Relaxed structures from a DFT study of C on Si's site near the interface of nitrided SiO2 on the polar faces of 4H-SiC

They can include metastable forms and reference structures, such as a clean host or a free molecule. Learned potentials proposed many of the starting structures, and made any amorphous part.

A periodic cell (C84H3N13O62Si121, charge -1, net moment 1 μB), relaxed in r2SCAN:
283
Lattice="11.0972 0 0 -0.4268 11.089 0 -0.4669 -0.38 26.8402" pbc="T T T"
C 7.99 0.683 0.566
C 2.026 2.036 0.733
C 3.283 7.279 0.724
C 0.205 7.93 0.701
C 10.128 2.919 0.819
C 6.335 6.499 0.765
N 5.007 1.361 0.938
C 1.216 5.038 0.863
N 8.374 8.768 0.898
N 5.414 9.552 0.896
N 10.545 10.951 0.918
N 7.093 3.591 0.981
N 4.19 4.266 0.98
N 9.247 5.805 1.009
N 2.451 10.233 0.964
Si 9.733 1.111 1.344
Si 5.027 7.839 1.31
Si 10.044 9.266 1.325
Si 7.116 9.989 1.292
Si 1.574 0.3 1.398
Si 6.682 1.887 1.371
Si 3.758 2.571 1.381
Si 0.765 3.316 1.443
Si 2.94 5.498 1.442
Si 8.042 7.057 1.419
Si 1.983 8.54 1.37
Si 4.143 10.742 1.389
Si 8.775 4.121 1.452
Si 5.839 4.76 1.45
Si -0.158 6.23 1.478
C 9.689 1.103 3.25
C 4.984 7.763 3.218
C 10.117 9.198 3.221
C 7.151 10.014 3.227
C 1.571 0.348 3.288
C 6.714 1.839 3.256
C 3.71 2.572 3.272
C 0.748 3.317 3.303
C 8.831 4.07 3.312
C 5.85 4.809 3.311
C 2.879 5.551 3.304
C -0.113 6.264 3.31
C 7.962 7.037 3.273
C 1.972 8.495 3.271
C 4.147 10.719 3.271
Si 6.291 0.121 3.898
Si 3.285 0.849 3.912
Si 0.305 1.594 3.909
Si 8.414 2.333 3.908
Si 5.425 3.071 3.911
Si 2.452 3.816 3.925
Si 10.549 4.551 3.939
Si 7.554 5.315 3.938
Si 4.579 6.048 3.916
Si 1.578 6.772 3.924
Si 6.702 8.278 3.878
Si 3.695 8.995 3.884
Si 0.663 9.712 3.942
Si 8.884 10.436 3.914
Si 9.677 7.492 3.955
C 9.642 7.38 5.741
C 6.321 0.11 5.794
C 3.295 0.853 5.801
C 0.317 1.61 5.795
C 8.42 2.327 5.795
C 5.427 3.068 5.797
C 2.452 3.826 5.807
C 10.56 4.531 5.812
C 7.527 5.286 5.812
C 4.572 6.053 5.801
C 1.571 6.777 5.807
C 6.688 8.265 5.779
C 3.664 9.004 5.786
C 0.549 9.741 5.884
C 9.005 10.403 5.869
Si 1.57 0.366 6.422
Si 9.72 1.101 6.416
Si 6.718 1.843 6.419
Si 3.725 2.587 6.416
Si 0.741 3.328 6.415
Si 8.835 4.074 6.402
Si 5.842 4.805 6.422
Si 2.866 5.563 6.416
Si -0.174 6.305 6.385
Si 8.007 7.027 6.391
Si 4.979 7.781 6.416
Si 1.93 8.512 6.432
Si 7.2 9.959 6.417
Si 4.156 10.714 6.416
C 10.221 9.662 6.571
C 10.139 9.34 8.124
C 1.601 0.388 8.297
C 9.696 1.132 8.29
C 6.711 1.866 8.311
C 3.739 2.61 8.297
C 0.743 3.348 8.301
C 8.829 4.096 8.281
C 5.847 4.824 8.314
C 2.879 5.568 8.298
C -0.136 6.315 8.276
C 7.983 7.049 8.298
C 4.99 7.783 8.31
C 2.006 8.52 8.322
C 7.134 10 8.303
C 4.149 10.73 8.315
Si -0.107 -0.08 8.913
Si 7.997 0.638 8.929
Si 5.003 1.372 8.938
Si 2.042 2.095 8.895
Si 10.097 2.858 8.871
Si 7.135 3.6 8.931
Si 4.146 4.336 8.946
Si 1.16 5.114 8.883
Si 9.269 5.819 8.914
Si 6.28 6.557 8.93
Si 3.285 7.287 8.949
Si 0.27 8.053 8.874
Si 8.448 8.787 8.863
Si 5.43 9.498 8.939
Si 2.434 10.245 8.949
C 10.092 2.854 10.724
C -0.102 -0.079 10.834
C 7.995 0.648 10.831
C 4.998 1.378 10.838
C 2.051 2.087 10.758
C 7.142 3.609 10.832
C 1.168 5.125 10.751
C 9.274 5.812 10.825
C 6.28 6.559 10.834
C 0.271 8.047 10.818
C 8.441 8.798 10.79
C 5.423 9.495 10.845
C 4.15 4.341 10.861
C 3.281 7.284 10.861
C 2.431 10.243 10.865
Si 0.737 3.353 11.153
Si 9.717 1.159 11.431
Si 6.706 1.885 11.439
Si 8.87 4.081 11.434
Si 8.001 7.068 11.412
Si 7.136 10.009 11.433
Si 1.595 0.41 11.495
Si 3.711 2.614 11.465
Si 5.87 4.837 11.473
Si 2.847 5.556 11.486
Si -0.122 6.301 11.463
Si 4.99 7.763 11.485
Si 1.98 8.51 11.467
Si 10.125 9.301 11.458
Si 4.148 10.736 11.459
C 0.741 3.345 12.88
C 9.732 1.187 13.337
C 6.691 1.896 13.313
C 8.004 7.078 13.287
C 7.12 10.02 13.331
C 3.695 2.625 13.38
C 8.905 4.067 13.361
C 5.908 4.846 13.395
C 2.829 5.518 13.432
C -0.125 6.274 13.434
C 4.972 7.736 13.415
C 1.967 8.499 13.364
C 10.118 9.328 13.379
C 4.142 10.724 13.354
C 1.597 0.432 13.497
Si 6.263 0.17 13.94
Si 0.363 1.855 13.901
Si 8.413 2.374 13.927
Si 2.218 3.752 13.895
Si -0.37 4.402 13.897
Si 7.666 5.351 13.916
Si 9.681 7.601 13.947
Si 3.685 8.995 13.923
Si 8.811 10.568 13.938
Si 3.34 0.9 14.009
Si 5.43 3.14 13.989
Si 6.705 8.278 13.961
Si 4.556 5.977 14.055
Si 1.568 6.748 14.076
Si 0.721 9.76 14.064
C 0.738 3.32 15.201
H 6.721 8.271 15.444
O 7.947 5.48 15.537
O 3.645 0.977 15.639
O 8.395 2.203 15.572
O 3.487 8.952 15.551
O 8.562 10.748 15.58
N 6.309 0.416 15.691
O 4.554 5.69 15.702
N 9.509 7.795 15.666
N 5.384 3.112 15.757
N 0.739 9.447 15.821
N 1.63 6.811 15.864
Si 7.93 0.763 16.191
Si 5.066 1.472 16.293
H 0.721 3.296 16.291
Si 2.133 8.453 16.291
Si 8.986 6.343 16.427
Si 5.018 4.503 16.732
O 10.353 5.464 16.708
Si -0.62 8.794 16.696
Si 0.609 6.274 17.178
O 6.131 5.178 17.715
O 0.029 7.704 17.728
O 7.923 0.87 17.774
O 3.928 3.938 17.842
O 8.226 6.792 17.755
O 2.593 8.439 17.822
O 9.76 9.705 17.83
O 4.916 1.522 17.914
Si 6.88 6.357 18.522
O 1.155 5.67 18.609
O 5.955 7.679 18.694
O 0.282 0.663 18.83
Si 4.005 2.592 18.756
O 2.518 1.996 18.965
Si 10.011 10.481 19.22
Si 7.622 0.389 19.277
O 6.03 10.343 19.328
Si 2.468 8.862 19.359
O 2.076 10.431 19.381
Si 1.723 0.75 19.573
Si 5.536 8.84 19.746
O 9.004 -0.234 19.797
O 7.438 5.813 19.932
Si 0.679 6.384 20.029
O 3.946 8.781 19.997
O 7.406 1.738 20.139
O 10.137 6.22 20.122
O 1.431 7.844 20.094
O 4.625 2.796 20.227
O -0.376 9.818 20.56
Si 8.801 5.52 20.756
O 8.922 3.89 20.867
O 6.227 8.445 21.146
O 1.414 0.875 21.173
Si 7.913 2.707 21.347
O 1.185 5.661 21.395
Si 5.125 2.607 21.751
Si 0.208 10.681 21.831
O 6.542 3.385 21.907
O 5.449 1.068 22.164
O 8.56 6.13 22.222
O 7.599 10.414 22.163
O 8.641 1.829 22.501
Si 6.606 9.197 22.511
O 10.522 0.048 22.774
O 3.976 3.102 22.758
O 1.264 9.91 22.791
Si 8.964 0.322 23.012
Si 1.277 5.771 23.004
O 5.308 9.802 23.252
Si 5.283 0.231 23.545
O 1.821 4.355 23.532
Si 7.72 6.594 23.503
O 2.322 6.912 23.463
O 7.333 8.15 23.457
O 6.383 5.695 23.667
O -0.118 6.101 23.737
O 3.719 0.224 23.863
Si 3.169 3.647 24.041
Si 2.036 10.356 24.157
O 8.616 -0.006 24.574
O 4.575 7.308 24.678
O 6.142 0.85 24.79
O 4.18 4.674 24.773
Si 5.281 5.853 24.832
O 8.626 6.511 24.816
Si 2.98 7.517 24.804
O 2.575 9.057 24.922
O 1.502 0.122 25.122
O 2.634 2.522 25.072
Si 10.117 6.029 25.112
O -0.059 2.14 25.223
O 8.27 2.344 25.359
Si 7.602 0.843 25.538
O 9.973 4.445 25.465
Si 1.417 1.635 25.702
Si 9.73 2.889 25.846
O 2.523 6.71 26.139
O -0.294 7.131 26.122
O 6.107 5.854 26.208
H 0.801 4.656 26.614

A periodic cell (C84H3N13O62Si121, charge -1, net moment 1 μB), relaxed in r2SCAN:
283
Lattice="11.0972 0 0 -0.4268 11.089 0 -0.4669 -0.38 26.8402" pbc="T T T"
C 7.984 0.703 0.54
C 2.028 2.064 0.712
C 3.288 7.29 0.695
C 0.21 7.949 0.661
C 10.129 2.944 0.793
C 6.337 6.517 0.757
N 5.005 1.379 0.923
C 1.215 5.06 0.86
N 8.368 8.785 0.855
N 5.401 9.566 0.859
N 2.449 10.253 0.935
N 10.545 10.979 0.865
N 7.094 3.61 0.969
N 4.193 4.286 0.975
N 9.248 5.825 0.997
Si 7.102 10.003 1.249
Si 9.733 1.136 1.303
Si 5.025 7.855 1.29
Si 1.991 8.552 1.328
Si 10.044 9.291 1.252
Si 1.573 0.327 1.357
Si 6.681 1.904 1.355
Si 3.758 2.59 1.37
Si 0.762 3.336 1.429
Si 8.776 4.138 1.434
Si 5.842 4.778 1.443
Si 2.943 5.517 1.431
Si 8.046 7.08 1.398
Si 4.138 10.758 1.365
Si -0.159 6.256 1.46
C 10.126 9.239 3.14
C 1.573 0.38 3.242
C 9.689 1.131 3.201
C 6.713 1.854 3.241
C 4.989 7.776 3.203
C 1.987 8.497 3.219
C 7.132 10.024 3.172
C 4.144 10.733 3.249
C 3.713 2.589 3.264
C 0.744 3.34 3.294
C 8.833 4.087 3.298
C 5.859 4.83 3.307
C 2.882 5.565 3.296
C -0.12 6.296 3.306
C 7.979 7.063 3.269
Si 8.855 10.471 3.822
Si 6.287 0.134 3.88
Si 3.281 0.861 3.895
Si 0.299 1.607 3.885
Si 8.415 2.344 3.891
Si 5.431 3.087 3.904
Si 2.453 3.83 3.917
Si 10.545 4.576 3.925
Si 7.566 5.337 3.924
Si 4.583 6.064 3.91
Si 1.588 6.791 3.908
Si 9.694 7.566 3.884
Si 6.698 8.299 3.86
Si 3.697 9.008 3.868
Si 0.696 9.734 3.853
C 8.991 10.336 5.741
C 6.316 0.118 5.78
C 3.269 0.841 5.787
C 0.302 1.623 5.775
C 8.435 2.314 5.783
C 5.441 3.087 5.791
C 2.448 3.836 5.798
C 10.543 4.618 5.802
C 7.591 5.351 5.803
C 4.58 6.064 5.794
C 1.587 6.794 5.795
C 9.736 7.752 5.779
C 6.681 8.283 5.767
C 3.662 9.01 5.774
C 0.515 9.684 5.76
C 10.113 9.264 6.058
Si 1.523 0.331 6.404
Si 9.726 1.044 6.4
Si 6.723 1.846 6.417
Si 3.719 2.587 6.412
Si 0.73 3.356 6.41
Si 8.847 4.08 6.408
Si 5.867 4.836 6.422
Si 2.873 5.568 6.418
Si -0.14 6.386 6.418
Si 8.018 7.112 6.424
Si 4.974 7.791 6.419
Si 1.926 8.525 6.429
Si 7.198 9.968 6.412
Si 4.148 10.718 6.413
C 1.575 0.359 8.283
C 9.699 1.092 8.279
C 6.712 1.858 8.308
C 3.732 2.6 8.289
C 0.734 3.342 8.289
C 8.831 4.087 8.281
C 5.852 4.824 8.309
C 2.876 5.565 8.296
C -0.135 6.324 8.293
C 7.988 7.056 8.316
C 4.989 7.781 8.31
C 1.992 8.513 8.327
C 7.141 9.987 8.307
C 4.143 10.725 8.311
C 10.121 9.259 8.454
Si 7.997 0.62 8.934
Si 5 1.363 8.937
Si 2.028 2.072 8.883
Si 10.094 2.828 8.865
Si 7.135 3.591 8.933
Si 4.144 4.328 8.943
Si 1.156 5.105 8.889
Si 9.27 5.814 8.931
Si 6.28 6.555 8.939
Si 5.431 9.497 8.944
Si 3.279 7.288 8.954
Si 0.262 8.052 8.971
Si 8.454 8.784 8.958
Si 2.422 10.233 8.952
Si -0.551 10.942 8.95
C 2.047 2.071 10.75
C 10.086 2.838 10.72
C 7.992 0.631 10.839
C 4.994 1.366 10.837
C 7.139 3.597 10.832
C 1.165 5.105 10.755
C 9.272 5.805 10.842
C 6.275 6.545 10.842
C -0.103 -0.078 10.873
C 4.148 4.329 10.857
C 3.282 7.272 10.867
C 0.293 8.005 10.896
C 8.396 8.775 10.868
C 5.412 9.487 10.851
C 2.421 10.23 10.873
Si 0.733 3.334 11.155
Si 9.715 1.146 11.449
Si 6.704 1.871 11.443
Si 8.867 4.068 11.438
Si 7.987 7.052 11.45
Si 1.587 0.399 11.511
Si 3.705 2.6 11.46
Si 5.866 4.824 11.476
Si 2.845 5.543 11.488
Si -0.116 6.279 11.499
Si 4.987 7.754 11.493
Si 1.984 8.493 11.501
Si 10.119 9.282 11.465
Si 7.119 9.995 11.468
Si 4.138 10.726 11.465
C 0.734 3.328 12.883
C 6.684 1.886 13.318
C 7.998 7.055 13.32
C 9.723 1.175 13.354
C 3.689 2.612 13.377
C 8.901 4.052 13.366
C 5.905 4.833 13.399
C 2.826 5.505 13.434
C 4.97 7.726 13.423
C 1.974 8.49 13.393
C 10.114 9.314 13.4
C 7.109 10.014 13.361
C 4.138 10.715 13.364
C 1.596 0.419 13.512
C -0.128 6.249 13.462
Si 0.359 1.839 13.909
Si 8.406 2.362 13.936
Si 2.214 3.737 13.895
Si -0.373 4.383 13.909
Si 7.664 5.331 13.935
Si 3.688 8.987 13.942
Si 6.256 0.162 13.955
Si 3.334 0.89 14.017
Si 5.422 3.13 13.99
Si 9.678 7.586 13.965
Si 6.7 8.265 13.982
Si 8.807 10.555 13.957
Si 4.553 5.967 14.056
Si 1.568 6.735 14.089
Si 0.717 9.747 14.08
C 0.738 3.302 15.205
H 6.707 8.255 15.465
O 3.639 0.975 15.647
O 8.383 2.2 15.582
O 7.951 5.446 15.557
O 3.499 8.947 15.572
O 8.557 10.742 15.6
N 6.301 0.413 15.705
O 4.555 5.689 15.704
N 9.509 7.775 15.685
N 5.376 3.109 15.759
N 0.74 9.434 15.838
N 1.637 6.8 15.876
Si 7.924 0.758 16.201
Si 5.06 1.47 16.3
H 0.725 3.278 16.295
Si 2.139 8.444 16.301
Si 8.99 6.319 16.439
Si 5.011 4.5 16.732
O 10.36 5.445 16.722
Si -0.619 8.776 16.71
Si 0.615 6.261 17.184
O 6.12 5.171 17.725
O 0.032 7.687 17.743
O 7.92 0.871 17.784
O 3.913 3.938 17.837
O 8.229 6.77 17.767
O 2.594 8.432 17.834
O 9.755 9.686 17.843
O 4.91 1.524 17.922
Si 6.878 6.346 18.527
O 1.167 5.659 18.613
O 5.961 7.675 18.698
O 0.29 0.648 18.828
Si 4 2.598 18.756
O 2.518 1.995 18.982
Si 10.012 10.472 19.223
Si 7.626 0.389 19.285
O 6.036 10.339 19.339
Si 2.473 8.857 19.369
O 2.086 10.428 19.399
Si 1.726 0.744 19.579
Si 5.541 8.835 19.749
O 9.011 -0.227 19.805
O 7.435 5.805 19.94
Si 0.687 6.378 20.025
O 3.952 8.775 20.006
O 7.408 1.739 20.146
O 10.144 6.217 20.123
O 1.436 7.84 20.105
O 4.632 2.82 20.22
O -0.376 9.808 20.564
Si 8.805 5.524 20.755
O 8.929 3.895 20.876
O 1.406 0.872 21.178
O 6.231 8.439 21.151
Si 7.919 2.71 21.349
O 1.2 5.646 21.383
Si 5.128 2.617 21.741
Si 0.207 10.673 21.832
O 6.549 3.384 21.915
O 5.436 1.072 22.146
O 8.568 6.15 22.216
O 7.592 10.421 22.161
O 8.654 1.831 22.499
Si 6.602 9.202 22.51
O 3.981 3.115 22.748
O 10.521 0.034 22.78
O 1.264 9.906 22.793
Si 8.966 0.322 23.007
Si 1.29 5.777 22.987
O 5.303 9.81 23.247
O 2.333 6.924 23.439
Si 5.278 0.24 23.529
O 1.831 4.371 23.541
Si 7.727 6.609 23.496
O 7.33 8.162 23.464
O 6.399 5.698 23.663
O -0.111 6.114 23.707
O 3.716 0.23 23.859
Si 3.182 3.658 24.035
Si 2.036 10.359 24.154
O 8.613 0.004 24.57
O 4.587 7.315 24.657
O 6.139 0.872 24.767
O 4.199 4.677 24.77
Si 5.293 5.862 24.822
O 8.638 6.531 24.807
Si 2.992 7.522 24.782
O 2.577 9.059 24.921
O 1.505 0.132 25.118
O 2.646 2.53 25.06
Si 10.13 6.042 25.082
O -0.055 2.154 25.202
O 8.271 2.363 25.338
O 9.983 4.461 25.442
Si 7.597 0.864 25.517
Si 1.422 1.652 25.683
Si 9.734 2.907 25.819
O 2.545 6.698 26.112
O -0.265 7.132 26.091
O 6.118 5.872 26.201
H 0.797 4.681 26.61

A periodic cell (C84H3N13O62Si121), relaxed in r2SCAN:
283
Lattice="11.0972 0 0 -0.4268 11.089 0 -0.4669 -0.38 26.8402" pbc="T T T"
C 7.988 0.698 0.559
C 2.026 2.056 0.734
C 3.285 7.291 0.716
C 0.207 7.947 0.697
C 10.127 2.935 0.816
C 6.341 6.516 0.777
N 5.005 1.377 0.937
C 1.21 5.061 0.887
N 8.374 8.784 0.899
N 5.411 9.567 0.89
N 10.545 10.97 0.908
N 7.094 3.607 0.984
N 4.191 4.284 0.99
N 9.248 5.824 1.028
N 2.45 10.249 0.962
Si 9.729 1.128 1.329
Si 5.027 7.854 1.3
Si 10.046 9.287 1.297
Si 7.11 10.006 1.276
Si 1.575 0.319 1.384
Si 6.682 1.9 1.362
Si 3.757 2.587 1.378
Si 0.761 3.332 1.442
Si 8.775 4.133 1.447
Si 2.942 5.516 1.442
Si 8.052 7.078 1.43
Si 1.988 8.553 1.356
Si 4.141 10.758 1.378
Si 5.842 4.776 1.451
Si -0.165 6.256 1.491
C 9.686 1.118 3.24
C 4.99 7.774 3.215
C 10.126 9.237 3.197
C 7.143 10.025 3.214
C 1.572 0.367 3.28
C 6.713 1.853 3.252
C 3.712 2.587 3.274
C 0.743 3.336 3.308
C 8.832 4.083 3.312
C 5.859 4.828 3.317
C 2.881 5.564 3.309
C -0.128 6.301 3.346
C 7.99 7.063 3.31
C 1.979 8.504 3.259
C 4.146 10.732 3.264
Si 6.286 0.136 3.89
Si 3.285 0.861 3.904
Si 0.3 1.606 3.902
Si 8.411 2.342 3.9
Si 5.429 3.086 3.908
Si 2.453 3.828 3.924
Si 10.544 4.569 3.935
Si 7.564 5.33 3.934
Si 4.583 6.062 3.916
Si 1.59 6.787 3.925
Si 9.698 7.579 3.946
Si 6.696 8.297 3.878
Si 3.701 9.008 3.877
Si 0.682 9.728 3.915
Si 8.867 10.457 3.886
C 6.308 0.123 5.788
C 3.276 0.845 5.795
C 0.302 1.621 5.79
C 8.427 2.318 5.791
C 5.438 3.087 5.796
C 2.449 3.833 5.805
C 10.542 4.604 5.811
C 7.584 5.34 5.811
C 4.581 6.062 5.801
C 1.59 6.788 5.81
C 6.679 8.28 5.782
C 3.674 9.009 5.782
C 0.533 9.684 5.848
C 8.978 10.344 5.832
C 9.733 7.733 5.864
Si 1.541 0.346 6.409
Si 9.717 1.065 6.406
Si 6.716 1.851 6.421
Si 3.722 2.589 6.415
Si 0.733 3.353 6.415
Si 8.842 4.075 6.412
Si 5.863 4.83 6.426
Si 2.878 5.561 6.422
Si -0.132 6.357 6.422
Si 8 7.091 6.428
Si 4.975 7.786 6.423
Si 1.954 8.515 6.434
C 10.116 9.255 6.414
Si 7.173 9.973 6.418
Si 4.15 10.72 6.417
C 10.117 9.26 8.104
C 1.586 0.367 8.28
C 9.691 1.106 8.276
C 6.708 1.861 8.308
C 3.733 2.601 8.292
C 0.736 3.341 8.292
C 8.829 4.086 8.281
C 5.851 4.822 8.312
C 2.879 5.562 8.298
C -0.133 6.309 8.289
C 7.979 7.044 8.311
C 4.988 7.778 8.312
C 2.006 8.512 8.322
C 7.126 9.993 8.303
C 4.143 10.726 8.311
Si -0.121 -0.123 8.883
Si 7.988 0.628 8.931
Si 4.999 1.365 8.94
Si 2.033 2.08 8.887
Si 10.096 2.837 8.868
Si 7.133 3.592 8.937
Si 4.146 4.326 8.948
Si 1.164 5.099 8.892
Si 9.267 5.805 8.928
Si 6.271 6.549 8.942
Si 0.278 8.036 8.901
Si 8.43 8.777 8.889
Si 5.421 9.494 8.946
Si 2.431 10.236 8.95
Si 3.285 7.279 8.957
C 2.044 2.07 10.748
C 10.088 2.835 10.716
C -0.112 -0.111 10.806
C 7.988 0.635 10.826
C 4.994 1.367 10.834
C 7.139 3.598 10.831
C 1.166 5.11 10.752
C 9.272 5.799 10.828
C 6.276 6.547 10.837
C 0.27 8.03 10.828
C 8.431 8.784 10.8
C 5.417 9.484 10.845
C 4.148 4.329 10.857
C 3.278 7.272 10.862
C 2.428 10.231 10.86
Si 0.733 3.337 11.153
Si 9.712 1.138 11.423
Si 6.701 1.874 11.441
Si 8.867 4.064 11.438
Si 7.995 7.053 11.423
Si 7.127 9.999 11.441
Si 1.587 0.392 11.487
Si 3.705 2.601 11.464
Si 5.866 4.824 11.479
Si 2.845 5.543 11.492
Si -0.122 6.284 11.475
Si 4.986 7.753 11.493
Si 1.98 8.499 11.475
Si 10.12 9.282 11.465
Si 4.143 10.727 11.461
C 0.737 3.332 12.877
C 9.73 1.169 13.325
C 6.687 1.884 13.31
C 8.001 7.064 13.291
C 7.115 10.008 13.332
C 3.69 2.612 13.374
C 8.903 4.053 13.357
C 5.906 4.834 13.394
C 2.827 5.505 13.431
C -0.127 6.259 13.436
C 4.969 7.724 13.415
C 1.965 8.487 13.364
C 10.114 9.314 13.377
C 4.138 10.713 13.352
C 1.592 0.417 13.486
Si 6.258 0.159 13.944
Si 0.36 1.84 13.897
Si 8.411 2.358 13.923
Si 2.215 3.738 13.895
Si -0.372 4.387 13.9
Si 7.664 5.336 13.921
Si 3.683 8.984 13.925
Si 8.807 10.554 13.939
Si 3.335 0.888 14.006
Si 5.426 3.129 13.992
Si 9.678 7.588 13.953
Si 6.702 8.265 13.967
Si 4.553 5.965 14.059
Si 1.567 6.736 14.081
Si 0.718 9.746 14.066
C 0.735 3.302 15.198
H 6.717 8.257 15.448
O 7.952 5.464 15.537
O 3.484 8.945 15.549
O 3.641 0.968 15.633
O 8.396 2.188 15.563
O 8.558 10.736 15.577
N 6.305 0.408 15.691
O 4.554 5.681 15.701
N 9.506 7.784 15.667
N 5.38 3.104 15.755
N 0.736 9.435 15.817
N 1.632 6.801 15.863
Si 7.928 0.752 16.193
Si 5.061 1.463 16.296
H 0.718 3.276 16.287
Si 2.133 8.444 16.294
Si 8.989 6.329 16.431
Si 5.018 4.496 16.736
O 10.359 5.452 16.702
Si -0.622 8.785 16.699
Si 0.612 6.263 17.181
O 6.133 5.173 17.714
O 0.03 7.693 17.725
O 7.923 0.865 17.773
O 3.925 3.933 17.839
O 8.23 6.778 17.756
O 2.593 8.429 17.822
O 9.761 9.698 17.831
O 4.91 1.517 17.914
Si 6.881 6.351 18.526
O 1.158 5.662 18.61
O 5.959 7.675 18.692
O 0.28 0.656 18.832
Si 4 2.589 18.758
O 2.515 1.992 18.963
Si 10.011 10.474 19.223
Si 7.622 0.384 19.278
O 6.028 10.341 19.324
Si 2.469 8.858 19.36
O 2.076 10.425 19.375
Si 1.723 0.744 19.572
Si 5.537 8.837 19.743
O 9.002 -0.244 19.797
O 7.44 5.812 19.937
Si 0.684 6.379 20.031
O 3.948 8.776 19.996
O 7.41 1.734 20.138
O 10.143 6.217 20.125
O 1.432 7.841 20.094
O 4.619 2.8 20.228
O -0.376 9.812 20.564
Si 8.806 5.518 20.757
O 8.928 3.889 20.864
O 6.228 8.447 21.145
O 1.42 0.867 21.174
Si 7.917 2.708 21.343
O 1.196 5.659 21.398
Si 5.128 2.614 21.749
Si 0.211 10.677 21.832
O 6.547 3.387 21.903
O 5.444 1.072 22.161
O 8.568 6.126 22.226
O 7.598 10.419 22.166
O 8.644 1.834 22.502
Si 6.605 9.201 22.507
O 10.526 0.05 22.776
O 3.993 3.118 22.769
O 1.262 9.909 22.802
Si 8.969 0.326 23.006
Si 1.296 5.779 23.003
O 5.308 9.806 23.254
Si 5.281 0.235 23.539
Si 7.728 6.603 23.501
O 2.345 6.92 23.459
O 7.332 8.155 23.456
O 1.839 4.37 23.55
O 6.396 5.699 23.684
O -0.098 6.114 23.741
O 3.719 0.228 23.871
Si 3.188 3.66 24.052
Si 2.036 10.36 24.161
O 8.623 0.008 24.575
O 4.588 7.315 24.712
O 6.141 0.86 24.785
O 4.199 4.679 24.8
Si 5.298 5.861 24.849
O 8.639 6.533 24.815
Si 2.99 7.525 24.804
O 2.575 9.062 24.935
O 1.508 0.131 25.133
O 2.647 2.535 25.084
Si 10.127 6.044 25.105
O -0.054 2.157 25.224
O 8.269 2.361 25.361
Si 7.602 0.857 25.522
O 9.977 4.464 25.478
Si 1.424 1.65 25.695
Si 9.732 2.905 25.837
O 2.521 6.712 26.139
O -0.284 7.137 26.129
O 6.134 5.869 26.227
H 0.782 4.694 26.637
